Q: What does r2SCAN with HSE06 band edges give for GaAlP2 (space group R3m)?
A: The p-type doping limit above the VBM is -0.30 eV and the n-type doping limit below the CBM is -0.45 eV.

Task: estimate the hybrid DFT (HSE06) result for interstitial Hf (Hf_i) in hexagonal Hf2N2Se (space group P63/mmc) (remark: further charges may be stable).
Answer: (4+/3+) charge transition level above the VBM 0.57 eV, (4+/3+) charge transition level below the CBM 0.90 eV, (3+/2+) charge transition level above the VBM 0.95 eV and (3+/2+) charge transition level below the CBM 0.52 eV

Task: estimate the hybrid DFT (HSE06) result for a (0001) slab of trigonal AlInO8W2 (space group P-3m1) (terminated by half a layer of In, with O beneath, from the bulk band edges).
Answer: ionization energy 6.9 eV

Q: What does DFT (r2SCAN) give for the (112) surface of La2IrPd3Ga4 (space group P-4m2) (ending in PdGa over La2IrPdGa2)?
A: The E_vac − E_F is 3.8 eV.

Q: What does DFT (r2SCAN) give for a statistically disordered mixed crystal of Cu2ZnSn0.375Ge0.625S4 (space group Pmn21)?
A: The mixing enthalpy is 3.3 meV/atom, the solid-solution interaction parameter W is 0.112 eV per shared site, the mass density is 4.48 g/cm^3 and the V/V_Vegard − 1 is 0.0 %.

Q: What does r2SCAN with HSE06 band edges give for Si at the Sb position (SiSb) in monoclinic Li3O6SbZn2 (space group C2/m) (remark: further charges may be stable)?
A: The number of unpaired electrons (q = 0) is 1 and the number of unpaired electrons (q = -1) is 0.00.

Q: What does r2SCAN with HSE06 band edges give for interstitial O (O_i) in orthorhombic HfO4Zr (space group Cmmm) (at the allowed chemical potentials that minimize its formation energy)?
A: The defect formation energy of the 0 charge state for E_F at the valence band edge is 2.53 eV and the defect formation energy of the -2 charge state for E_F at the valence band edge is 6.74 eV.

Task: estimate the hybrid DFT (HSE06) result for a N vacancy (VN) in trigonal Cs2H12N6Sn (space group P-3).
Answer: (+/0) charge transition level above the VBM 3.29 eV, (+/0) charge transition level below the CBM 0.95 eV, (0/-) charge transition level above the VBM 3.39 eV and (0/-) charge transition level below the CBM 0.85 eV